amorphous gallium zinc oxide with an atomic Ga:Zn ratio of 1:2, Zn atom (bonded to 4 O; 2.48 Å from the defect) at interstitial H (charge -1; as a hydroxyl; nearest metals Zn at 2.5 Å, Ga at 2.5 Å, Zn at 2.6 Å, Zn at 2.7 Å and Zn at 3.0 Å)
functional: r²SCAN
remark: not checked against measurements; a learned potential made the glass; metals trap two of the electrons, and in HSE06 such forms are almost never as stable as charge +1; includes a lasting rearrangement of the glass; without the cell's charged background, about 0.2 eV higher per unit of positive charge; with the core hole its sign may differ
initial-state Zn 1s core-level shift (CLS) from the mean Zn binding energy in the defect-free film: 0.23 eV
initial-state chemical shift of the Zn 1s XPS binding energy from the same atom's defect-free value: -0.02 eV

surface reaction SiH2I2* → SiH2I* + I* over PtSi(011), Si-terminated, axes b < a < c, with a preadsorbed Si density of 15.8 per nm², simulation cell of 1.58 nm² in the surface plane
functional: harmonic transition-state theory on r2SCAN+rVV10//rev-vdW-DF2
remark: the same calculation in rev-vdW-DF2 missed its lab check on clean surfaces' barriers; the search may have missed a lower arrangement of the layer
log10 kf(200 °C) in s⁻¹: 9.7
log10 kf(300 °C) in s⁻¹: 10.1
log10 kf(400 °C) in s⁻¹: 10.4
base-10 logarithm of the reactive sticking coefficient at 300 °C: -1.6

pristine surface of amorphous HfO2, C atom (bonded to 2 H, O and C) of intact adsorbed EtOH, surface concentration Γ = 0.84 nm⁻²
functional: r2SCAN ΔSCF on r2SCAN+rVV10 geometries
remark: its lab check passed, but had no case like this; one small patch, and a learned potential made the glass; at best metastable, as a reacted form is lower
binding energy Eb of the carbon 1s level with respect to the vacuum level of the surface without adsorbates (calibrated to one measured line): 291.95 eV

monoclinic ZrO2 (P21/c), Hf on Zr's site next to a vacancy of O, charge 0, on the O site with 4 Zr at 2.15 to 2.27 Å
functional: r²SCAN
remark: such values missed their lab check
initial-state O 1s core-level shift (CLS) in binding energy vs. pristine bulk, mean over 2 atoms 2.1 Å from the defect centre: 0.06 eV
initial-state O 1s core-level shift (CLS) in binding energy vs. pristine bulk, mean over 2 atoms 2.3 Å from the defect centre: 0.01 eV
O 1s EB(defective) − EB(pristine) in the initial-state picture for an atom 2.9 Å from the defect centre: 0.07 eV
O 1s EB(defective) − EB(pristine) in the initial-state picture for an atom 3.0 Å from the defect centre: 0.01 eV
initial-state O 1s core-level shift (CLS) in binding energy vs. pristine bulk, mean over 2 atoms 3.2 Å from the defect centre: 0.01 eV
initial-state O 1s core-level shift (CLS) in binding energy vs. pristine bulk, mean over 2 atoms 3.4 Å from the defect centre: 0.15 eV

cristobalite-like germanium diselenide (No. 122), iridium-on-germanium substitution
functional: HSE
remark: a further charge may be stable
max. stable charge state q: 1 e

TaN (tantalum mononitride) (No. 187), cadmium-on-tantalum substitution
functional: r²SCAN
remark: a structure wasn't relaxed in its final electronic state
q_Bader(Cd): 0.76 e
local magnetic moment on Cd: 0.04 Bohr magnetons
V_rel: 3.7 Å³
minimum Cd-N distance: 2.37 angstrom
minimum Cd-Ta distance: 2.86 angstrom

alpha-aluminum oxide (No. 167), niobium-on-aluminum substitution, charge -1, spin 3/2, about C3 symmetry, nucleus: Al with 6 O at 1.84 to 2.01 Å, 3.52 Å from the atom with the most spin, mean of 3 alike
functional: DD-PBE0 on HSE06 geometries
remark: the isotropic part lacks core polarization
²⁷Al isotropic hyperfine coupling constant: 6.88 MHz
²⁷Al anisotropic hyperfine constant b (A∥ = a + 2b): 0.66 MHz

adsorbate-free Au (111) facet, Al atom (in C2H6Al; bonded to 2 C, and to 2 Au of the surface) of the adsorbed product of the step AlMe3 → AlMe2* + Me*, surface concentration Γ = 0.86 nm⁻²
functional: PBEsol ΔSCF on r2SCAN+rVV10 geometries
remark: not checked against measurements; the real surface's full reconstruction is left out; the product may have lower forms
core-level Al 2p3/2 binding-energy shift (relative to Al bonded to 3 C in gaseous AlMe3, after adding the adsorbate-free surface's work function): -1.62 eV